Computed values

Formula	Space group	System	Functional	Remark	Result
Rb₂Ge₂O₃	I2₁3	-	r²SCAN+rVV10	-	ΔHf -1.6 eV atom⁻¹
BaZnAsF	P4/nmm	-	DD-r²SCANH with spin-orbit coupling	-	DD-r2SCANH minimum direct gap minus fundamental gap 0.00 eV
UFeB₄	Cmmm	-	DFT (r2SCAN)	-	density ρ 9.70 g/cm³; energy relative to competing phases -11 meV per atom; crystal binding energy relative to isolated atoms 6.31 eV atom⁻¹; N(EF) 0.28 per eV per atom
manganese carbodiimide (MnCN₂)	R3̄m	-	DFT (r2SCAN)	-	theoretical Eg^dir 2.37 eV
vanadium diiodide (VI₂)	Fd3̄m	-	DFT (r2SCAN)	-	volume 33 A^3/atom
Cs₂PtAs₄	P4₂/mmc	-	DFT (r2SCAN)	-	theoretical electronic band gap 0.0 eV
Rb3NaCoH6	R-3m	-	DFT (r2SCAN)	-	ΔHf -0.2 eV atom⁻¹
Ni₆H	R3̄	-	DFT (r2SCAN)	-	density ρ 8.98 g/cm³; energy relative to competing phases 62 meV per atom; crystal binding energy relative to isolated atoms 4.26 eV atom⁻¹; N(EF) 1.16 per eV per atom
BeVO2	P3m1	-	r²SCAN+U	-	ΔHf -2.4 eV atom⁻¹
Zr₃N₂Se₂Br₂	C2/m	-	r²SCAN+rVV10	-	density ρ 4.77 g/cm³; energy relative to competing phases 269 meV per atom; crystal binding energy relative to isolated atoms 5.54 eV atom⁻¹
Na₃LiRe₄O₁₆	P1̄	-	hybrid DFT (HSE06)	-	ΔHf -1.8 eV atom⁻¹
NaH₆TeO₆F	R3	-	r²SCAN+rVV10	-	density ρ 3.31 g/cm³; energy relative to competing phases -12 meV per atom; crystal binding energy relative to isolated atoms 3.71 eV atom⁻¹
Li₄NiPtSb₂	I4̄2d	-	DFT (r2SCAN)	-	ΔHf -0.6 eV atom⁻¹
Y6CoBi2	P-62m	-	DFT-LDA	-	volume 26 A^3/atom
NiPdPt	Imm2	-	DFT (PBE)	-	net spin moment 0.5 Bohr magnetons per atom
MoPtGa3Al3	Cmmm	-	DFT (r2SCAN)	-	density ρ 6.54 g/cm³; energy relative to competing phases 215 meV per atom; crystal binding energy relative to isolated atoms 4.11 eV atom⁻¹; N(EF) 0.15 per eV per atom
Fe₃O₂F₅	P1̄	transition: Curie	r²SCAN+U fit to orders, mean field	-	Curie temperature TC in the mean-field approximation (energy-mapping method) 746 K
K5BiO5	C2/m	-	DFT (r2SCAN)	-	theoretical electronic band gap 1.3 eV
Cs₂Li₂ZrSe₄	C222	-	r²SCAN+rVV10	-	density ρ 4.06 g/cm³; energy relative to competing phases 27 meV per atom; crystal binding energy relative to isolated atoms 3.94 eV atom⁻¹
InCrSe₃	R3m	-	r²SCAN+rVV10	-	theoretical Eg^dir 1.18 eV
antimony(III) oxyfluoride (SbOF)	Pca2₁	-	an optimally tuned hybrid with spin-orbit coupling	-	theoretical electronic band gap 5.3 eV
LiTlCl₂	I4/mcm	-	r²SCANh	-	ΔHf -1.6 eV atom⁻¹
RaSrHf₂O₆	Cmmm	-	DFT (r2SCAN)	without LO-TO splitting	highest optical phonon frequency at Γ 820 1/cm
spinel Ni₃O₄	-	double counting: fixed, kelvin: 600	PBEsol+DMFT at 600 K with a fixed double counting, paramagnetic	-	DMFT-calculated electronic gap of the paramagnet 0.0 eV; DFT+DMFT mass enhancement factor 3.3; Sommerfeld constant per formula unit calculated within DMFT 23.6 mJ/(mol K²); largest long-lived local moment along one axis in paramagnetic DMFT 1.2 Bohr magnetons; maximum DMFT instantaneous local moment √⟨m_z²⟩ 1.69 Bohr magnetons